Computed values

[r2SCAN+rVV10] Zr3O (0001) [R-3c] grown on InGaN2 (010) [Pmc21] [wurtzite (10-10)]: d_min (film–substrate) = 2.04 Å, potential step due to the interface dipole = 0.0397 eV
[r2SCAN+rVV10] AlSb (110) [F-43m] grown on ZrCoBi (110) [F-43m]: work of interfacial separation = 2.10 J m⁻², d_min (film–substrate) = 2.55 Å, potential step due to the interface dipole = 0.206 eV
[HSE06 with r2SCAN's spin-orbit shift] 1L-Mo0.5W0.5S2/1L-WS2: computed bandgap of WS2 = 2.04 eV, computed bandgap of Mo0.5W0.5S2 = 2.05 eV
[r2SCAN+rVV10 with HSE06 band edges] Zn2SiO4 (21-31) [R-3] grown on CdSe (10-10) [P63mc]: VBO (Zn2SiO4 relative to CdSe) = -1.63 eV, CBO (Zn2SiO4 relative to CdSe) = 1.76 eV